First-principles data

r2SCAN on HSE06 geometries predicts that the complex formed by hafnium on the aluminum site and yttrium on the aluminum site (HfAl–YAl) in alpha-Al2O3 (charge 0, spin 1/2, about C3 symmetry, nucleus: O with 3 Al at 1.84 to 1.98 Å and 1 Hf at 2.04 Å, 2.04 Å from the atom with the most spin, mean of 3 alike) has a ∫(ρ↑ − ρ↓) dV over the atom's Voronoi cell of 0.030 electrons.

ωB97X-D3(BJ) gives the protonolysis reaction WH(O)2Cl(g) + H2(g) → WH2(O)2(g) + HCl(g) a d(W–H) of the new bond in the first product of 1.73 Å, a Mayer bond order of the first product's new tungsten–hydrogen bond of 0.97, a Hirshfeld charge of W in the first product of 0.78 e, a distance between the newly bonded H and Cl atoms in the second product of 1.28 Å and a H–Cl Mayer bond order in the second product (new bond) of 0.99.

r²SCAN gives an O atom (bonded to 3 In and 1 Zn; 2.76 Å from the defect) at an O vacancy (charge +2; the missing O was bonded to 2 In and 2 Zn; nearest metals In at 2.2 Å, Zn at 2.3 Å, Zn at 2.5 Å, In at 2.7 Å and Zn at 2.9 Å) in amorphous In-Zn oxide (In:Zn = 1:1) (remark: not checked against measurements; a learned potential made the glass; includes a lasting rearrangement of the glass; without the cell's charged background, about 0.2 eV higher per unit of positive charge; with the core hole its sign may differ) an initial-state chemical shift of the O 1s binding energy from its mean in the defect-free film of 0.28 eV and an initial-state O 1s core-level binding energy shift relative to the same atom in the defect-free structure of 0.16 eV.

r2SCAN+rVV10 on rev-vdW-DF2 geometries predicts that an ordered monolayer of the phosphonic acid C11H25O3P (R-PO(OH)2 → RPO3H* + ½ H2, R = undecyl) on pristine (111) facet of Ni (3.85 molecules per square nanometre, with 1 in the computational cell) (remark: this kind of calculation missed its lab check; such changes were mostly too negative) has a work function difference (coated minus uncoated) of -1.00 eV.

r²SCAN gives an unsupported (10-10) film with a thickness of 1.9 nm, made of Pd2Al3 (P-3m1, #164) (16 atomic layers, symmetric Al termination) a Fermi-level DOS per atom of 0.218 states/(eV atom).

harmonic transition-state theory on RPBE//rev-vdW-DF2 predicts that the reaction HI* → H* + I* on Si-terminated Mo3Si(110) precovered with 6.7 I per nm² (supercell area of 1.35 nm²) has a log10 k_f(200 °C) in s⁻¹ of 3.4, a log10 k_f(300 °C) in s⁻¹ of 5.1, a log10 k_f(400 °C) in s⁻¹ of 6.2 and a log10 of the reverse reaction rate per site in s⁻¹ at unit coverages and 300 °C of 9.8.

r2SCAN molecular dynamics predicts that the recoil ejection of H2O from the surface of (-111) surface of monoclinic HfO2, hydroxylated with 2.3 terminal and 2.3 bridging OH groups per nm², after addition of 0.8 HCl per nm² (T = 0 K, supercell area 1.31 nm², outward normal recoil of the whole H2O species, with its O atom 0.59 Å deeper than the topmost atom and 1 O–Hf bond to the surface) (remark: not checked against measurements; may be off, as the trajectory didn't conserve energy well) has an estimated final outward KE of escaped H2O following a recoil of 1.709 eV of 0.09 eV.

r²SCAN gives a Ga atom (bonded to 5 O; 3.53 Å from the defect) at an O vacancy with one H 4.1 Å away (charge -1; as H on metal; the missing O was bonded to 2 Ga and 1 Zn; the metals nearest to the vacant site are In at 2.0 Å, In at 2.1 Å, In at 2.4 Å, Ga at 2.8 Å and Ga at 3.5 Å) in amorphous InGaZnO4 (remark: such values missed their lab check; a learned potential made the glass; it may ionize in a larger cell; metals trap two of the electrons, and in HSE06 such forms are almost never as stable as charge +1) a ⁷¹Ga C_Q of 29.8 MHz and a quadrupole asymmetry parameter η of 0.30.

rev-vdW-DF2 predicts that an ordered monolayer of the phosphonic acid C12H24F3O3P (R-PO(OH)2 → RPO3H* + ½ H2, R = 12,12,12-trifluorododecyl) on pristine (0001) facet of Co (remark: not checked against measurements; a small difference, which magnifies errors) has an energy change per molecule added on taking the packing density from 3.17 to 3.81 per nm² (negative if energy is released) of -2.7 eV and an energy change per molecule added on taking the packing density from 3.81 to 4.76 per nm² (negative if energy is released) of -2.6 eV.

PBEsol on rescaled r2SCAN geometries gives a free-standing 1.13 nm thick (11-20) film of MoP (P-6m2) (7 atomic layers, with 5.6 O atoms/nm² adsorbed in an ordered layer on the top face, 300 K, current along [0001]) (remark: not checked against measurements; functionals differ widely on its moments; for the clean film: very sensitive to the Fermi level) a G_bal/G_bal,clean along the same crystal direction of 0.976.

r2SCAN+rVV10 predicts that wurtzite AlN with Mg on 16.7% of the cation sites and Zr on 16.7% of the cation sites ((0001) film at +1% biaxial strain, one quasi-random Al32Mg8Zr8N48 cell, uniform polarization reversal through the layered hexagonal structure) (remark: not checked against measurements) has a transition-state energy for polarization switching, relative to the initial polar state of 194.9 meV per formula unit, a relative energy of the reversed state (initial state = 0, dopants not redistributed) of -6.1 meV per formula unit and a ½ΔP on switching, c-axis component of 108.5 μC/cm2.

rev-vdW-DF2 gives Mo on a Si site at the Si-terminated CoSi2(111)/bilayer graphene coincidence interface (solute coverage of one atom per 1.10 nm², surface unit cells matched 3:7, relative rotation 10.9°, 0.1% and 0.1% strain on graphene) (remark: the same calculation in r2SCAN missed its lab check; an idealized interface, with no sites tried inside the graphene) a Rice-Wang change in cleavage work per impurity atom (negative when embrittling), impurity left on the CoSi2 side of the cleaved interface of 0.02 eV.

r²SCAN predicts that Cu occupying a Ni site at the coincidence-site-lattice Σ5 (310)[001] symmetric tilt boundary in fluorite NiSi2 (lowest-energy site, one solute atom per 0.92 nm²) has a minimum Cu-Si distance from the solute of 2.31 Å, a minimum Cu-Ni distance from the solute of 2.41 Å, a net atomic charge of the Cu solute (Bader) of -0.06 e and a Voronoi cell volume of the Cu solute of 14.4 Å^3.

r2SCAN on r2SCAN+rVV10 geometries gives 2H-MoSe2 (P63/mmc) with a substitutional Zr_Mo density of 6.7×10²⁰ cm⁻³ (4.17% of the Mo sublattice) (bulk layered structure, periodically repeated neutral impurities, r2SCAN+rVV10 lattice of the pure host, spin-orbit coupling not included) (remark: not checked against measurements) a distance of the Fermi level below the top of the valence band when as many holes are added to the undoped host's rigid bands of 0.402 eV and a density of states at the Fermi energy for a rigid-band model of the pristine host with equal hole density of 8.7e+21 per eV per cm³.

PW6B95-D3(BJ)//ωB97X-D3(BJ) predicts that the protonolysis reaction GeHF3(g) + HF(g) → GeF4(g) + H2(g) has a H(products) − H(reactants) at 298 K of -32.6 kJ mol⁻¹.

r2SCAN+rVV10 predicts that the reaction Mg(SCH3)* + Cl* → Mg vacancy + MgCl(SCH3)(g) at a top Mg atom (originally bonded to 5 Cl) on MgCl2(10-14) (1.56 nm² cell) (remark: not checked against measurements) has a desorption energy (E_des) of the etch product of 3.67 eV.

r2SCAN+rVV10 gives (0001)-oriented GaN with OH (θ = 0.75) and H2O (θ = 0.25) preadsorbed on separate top Ga atoms, plus HCl adsorbed at an areal density of 3.8 × 10¹⁴ cm⁻² (1.05 nm² supercell) (remark: a rebuilt layer, which a real surface needn't reach; the polar slab has an unscreened field; the starting surface has a lower form) a mean QTAIM (Bader) atomic charge of surface Ga in the modified surface, 1 added Cl attached of 1.69 e.

PBE0-D3(BJ)/SMD//B3LYP-D4 predicts that HF2⁻-mediated Si–O bond scission in the SiO2 model cluster Si(OH)3-OSi(OH)2F in water (explicit solvation by 3 further H2O, 1 mol dm⁻³ etchant, by an associative mechanism) (remark: this method missed its lab check; the change with temperature is unreliable) has a log₁₀(k_TST/s⁻¹) per bond (80 °C, [etchant] = 1 M) of 4.6.

r²SCAN gives an O atom (neighbours In at 2.16 Å (which has 6 O), In at 2.16 Å (6 O), In at 2.18 Å (6 O), In at 2.19 Å (5 O); 3.65 Å from the defect) at an O vacancy (charge +2; the missing O was bonded to 2 In and 1 Ga; nearest metals Ga at 2.1 Å, In at 2.4 Å, In at 2.4 Å, Zn at 2.9 Å and In at 3.5 Å) in amorphous In-Ga-Zn oxide (In:Ga:Zn = 10:1:1) (remark: not checked against measurements; a learned potential made the glass; without the cell's charged background, about 0.2 eV higher per unit of positive charge; with the core hole its sign may differ) an initial-state chemical shift of the O 1s binding energy from its mean in the defect-free film of -0.22 eV and an initial-state O 1s core-level binding energy shift relative to the same atom in the defect-free structure of -0.56 eV.

rev-vdW-DF2 gives SiClI adsorbed on Ni/Si-terminated NiSi(010) (axes b < a < c) (remark: this method missed its lab check) a formation energy ΔE_f with respect to gaseous HCl, SiH4, HI and H2 of -3.07 eV.

LAK ΔSCF on r2SCAN geometries gives an O atom (neighbours Ga at 1.83 Å (which has 3 O), Ga at 1.98 Å (5 O), Ga at 2.07 Å (5 O); 2.87 Å from the defect) at an O vacancy (charge 0; the missing O was bonded to 2 Ga and 1 Zn; nearest metals Ga at 1.5 Å, Ga at 1.6 Å, Zn at 1.6 Å, Zn at 3.7 Å and Ga at 3.8 Å) in amorphous Ga-Zn-O with Ga:Zn = 2:1 (remark: not checked against measurements; a learned potential made the glass) an O 1s core-level binding energy shift relative to the O average in the defect-free film of -0.76 eV.

r2SCAN+rVV10 on rescaled r2SCAN geometries predicts that Ar trapped at a vacancy of Al in TiAl (P4/mmm) (remark: not checked against measurements; run without spin, though r2SCAN would give the crystal moments) has a base-10 logarithm of the number of vacancies per host atom needed to bind half of the argon atoms at 100 °C of -64.2, a base-10 logarithm of the number of vacancies per host atom needed to bind half of the argon atoms at 400 °C of -36.0 and a base-10 logarithm of the number of vacancies per host atom needed to bind half of the argon atoms at 800 °C of -22.8.

PBEsol ΔSCF on r2SCAN+rVV10 geometries predicts that an F atom (in C5HF6O2; bonded to C; one of 6 alike) of reacted hexafluoroacetylacetone (enol) (split into C5HF6O2 (on Zr) and H (on O)) on hydroxylated (-111) face of monoclinic-phase ZrO2 bearing 4.5 bridging OH groups per square nanometer (surface coverage 0.75 nm⁻²) (remark: not checked against measurements; other products may be lower) has a ΔE_B(F 1s) vs. F bonded to C in gas-phase Hhfac, mean of 6 alike atoms of -1.25 eV.

HSE06 on r2SCAN geometries predicts that an O atom (bonded to 3 In and 1 Zn; 2.94 Å from the defect) at an O vacancy (charge 0; the missing O was bonded to 3 In and 1 Zn; nearest metals In at 2.0 Å, In at 2.1 Å, In at 2.5 Å, Zn at 2.8 Å and In at 3.0 Å) in amorphous In-Zn-O with In:Zn = 2:1 (remark: such values missed their lab check; a learned potential made the glass; it may ionize in a larger cell) has a ¹⁷O QCC (C_Q) of 2.50 MHz.

LDA gives perovskite-type CaTiO3 co-doped on the Ca sublattice with 1 Bi and 1 Li per 8 formula units (lowest in energy of the configurations tested, no applied stress, space group Pm, referred to pseudocubic axes a ≤ b ≤ c) (remark: not checked against measurements) a cell parameter a of 3.762 Å, a b lattice parameter of 3.763 Å, a unit-cell dimension c of 3.794 Å and a cell volume per formula unit of 53.69 Å^3.

HSE06 gives nickel on the germanium site (NiGe) in tetragonal GeO2 (M_tot = 1 μ_B at q = -1, M_tot = 2 μ_B at q = -2) (remark: such barriers missed their lab check, and real ones can be far lower) an electron capture barrier E_b (classical, CCD, initial charge state q = -1) of 0.05 eV, a Marcus activation energy for electron capture by the defect in charge state -1 of 0.06 eV and a Marcus hole-capture barrier, q = -2 of 0.30 eV.

DD-RSH-CAM predicts that antimony on the magnesium site (SbMg) in ordered Mg0.75Cd0.25Te (P-43m, #215) (ordered alloy) has a closest antimony–tellurium distance, charge state -1 of 2.97 Å, a magnitude of the Sb displacement from its lattice site for defect charge -1 of 1.08 Å, a closest antimony–cadmium distance, charge state -2 of 2.84 Å and a magnitude of the Sb displacement from its lattice site for defect charge -2 of 1.54 Å.

TASK on r2SCAN geometries gives Zr-substituted R3m InGaZnO4 (In-site fraction 4%, dopant density 4.9×10²⁰ cm⁻³) (crystal with separate Ga and Zn layers, neutral dopants in a periodic supercell, undoped r2SCAN lattice parameters, without SOC) (remark: not checked against measurements) a free electrons per dopant of 1.

HSE06 on r2SCAN geometries gives an O atom (bonded to 1 Ga and 2 Zn; 1.69 Å from the defect) at interstitial H (charge -1; as a hydroxyl; nearest metals Zn at 2.6 Å, Ga at 2.6 Å, Zn at 2.7 Å, Zn at 2.8 Å and Ga at 2.9 Å) in amorphous Ga-Zn oxide (Ga:Zn = 1:1) (remark: such values missed their lab check; a learned potential made the glass; metals trap two of the electrons; the sign means little, as η is near 1) a ¹⁷O QCC (C_Q) of -3.25 MHz.

PBEsol ΔSCF on r2SCAN geometries gives an O atom (bonded to 3 Al at 1.76 to 1.83 Å; 2.5 Å from the defect's centre; 3.3 Å into the amorphous Al2O3 from the electrode's outer plane) at an O vacancy (3.7 Å into the amorphous Al2O3 from the electrode's outer plane) in a stack of Mo(110)/a-Al2O3/Mo(110) stack with 6.2 extra O atoms per nm² (remark: atoms' shifts narrowly missed their lab check; one small model of the interface; the stack has a lower, rebuilt form; the shift's zero is unsure by a few tenths of an eV) an O 1s core-level shift (CLS) referenced to the average binding energy 3 to 5.5 Å from the metal in amorphous Al2O3 with the defect absent of 0.15 eV, an O 1s core-level shift in the initial-state approximation, referenced to the average over sites 3–5.5 Å from the metal in defect-free a-Al2O3 of 0.32 eV and an O 1s ΔBE, final-state part (ref. mean line 3–5.5 Å from the metal in defect-free a-Al2O3) of -0.17 eV.

r2SCAN on HSE06 geometries gives the complex formed by lanthanum on the hafnium site and tantalum on the hafnium site (LaHf–TaHf) in ordered Hf0.5Zr0.5O2 (Pc, #7) (polar orthorhombic phase, Hf and Zr in alternate (001) planes, charge -1, spin 1/2, about C1 symmetry, nucleus: La with 8 O at 2.22 to 2.96 Å, part of the defect, 3.79 Å from the atom with the most spin) (remark: hardly checked against measurements for such a metal; the isotropic part lacks core polarization) a ¹³⁹La Fermi contact hyperfine coupling of -2.35 MHz and an anisotropic HF constant b of ¹³⁹La (defined by A∥ = a + 2b) of 1.02 MHz.

r2SCAN+rVV10 predicts that the reaction Si-H* + B(OEt)3 → Si-B(OEt)2* + EtOH (ligand exchange on a hydrogen-ended surface) on H-terminated Si(100)-(2×1) with one H per dimer atom (cell area 1.18 nm²) has an equilibrium length of the product's newly created B-Si bond of 2.05 Å.